{"formula": "Mo(110), with half a layer of O in threefold hollows (2×1)", "case": "surface Mo atom (bonded to O and 10 Mo, and to O and C of the adsorbate; 1.1 Å below the adsorbate-free surface's top heavy atom; one of 2 alike) beside intact adsorbed tricarbonyl(2,3-dimethylbutadiene)ruthenium, coverage 0.89 per nm²", "xc": "PBEsol ΔSCF on r2SCAN+rVV10 geometries", "remark": "its lab check passed, but had no case like this; at best metastable, as a reacted form is lower", "molybdenum 3d5/2 electron binding energy below the Fermi level after calibration against a single experimental peak [eV]": 228.10, "Mo 3d5/2 chemical shift referenced to the substrate's own Mo 3d5/2 line [eV]": 0.20}